First-principles data

[r2SCAN+U] Na2CdUCl8 (P2/m): electron effective mass m* = 23.00 m_0
[DFT (r2SCAN)] RbHgPd2F8 (#2): electron effective mass m* = 10.00 m_0
[DFT (r2SCAN)] SrAgF4 (#12): electron effective mass m* = 21.00 m_0
[DFT (r2SCAN)] NaBeAs (#194): electron effective mass m* = 0.57 m_0